Simulation summary

crystal  symmetry  functional  calculated band gap [eV]
Zn4Be13S16  C2, #5  HSE06 hybrid DFT  2.5
MgMn2Se2S  P3m1, #156  HSE06 hybrid DFT  3.1